Simulation summary

tetragonal ZrHfO₄(100) surface (I4̄m2), 8.0 Å slab | DFT-PBEsol | valence band maximum below the vacuum level 6.8 eV
tetragonal ZrHfSr₂O₆(100) surface (I4/m), 8.7 Å slab | SevenNet-l3i5 (machine-learned potential) | E_surf 1.1 J m⁻²
tetragonal Na₃AsS₄(001) surface (P4̄2₁c), 14.4 Å slab | rev-vdW-DF2 | electron affinity (EA) 4.4 eV
Hf₂S₃Se, V_{S}⁰ center (site 1 of 3) in a sheet, relative to the pure elements, supercell of 36 atoms | MACE-MPA-0 (machine-learned potential) | ΔE_f 2.8 eV
cubic Si₇Ge (P4̄3m), V_{Si}⁰ center (next to 4 Si), 32 atoms per supercell | GFN1-xTB (tight binding) | calculated occupied-unoccupied gap 0.000 eV
orthorhombic AlYO₃ (Imma), Hf_{Y} center, on 1 of 8 sublattice sites | DFT-PBE | lattice parameter a 5.269 Å | b lattice parameter 7.441 Å | lattice parameter c 5.274 Å | mean dopant–neighbour distance over the 5 closest atoms 2.183 Å | relative change in mean atomic volume -0.480 %
rhombohedral SnGeSSe(112̄0) surface (R3m), 4.0 Å slab | DFT-PBEsol | valence band maximum below the vacuum level 4.9 eV
monoclinic HgCd₂MgSe₄(010) surface (Cm), 4.3 Å slab | HSE06@PBE | calculated lowest direct bandgap 2.703 eV